## CaMg3O4 [Imm2]
DFT-HSE06 results
calculated band gap: 4.59 eV

## trigonal MgZn4O5 [P3m1]
an optimally tuned hybrid with spin-orbit coupling results
calculated band gap: 4.07 eV
measured: Zn0.8Mg0.2O (alloy, wurtzite, P63mc): optical gap = 3.75 eV (film, 300 K, nominal composition, Mg fraction 0.1725 by EDX, Tauc plot of absorption)